With r2SCAN+rVV10, against HSE06's band edges, we obtain for an interstitial H atom (H(i)) in SbS2 in C2/m a deepest defect level measured from the nearest band edge of 0.71 eV, a donor CTL below the CB minimum of 1.01 eV, an energy of the defect's acceptor level (E_VBM = 0) of 0.71 eV and a formation energy of H_i⁺ at the VBM of 0.46 eV.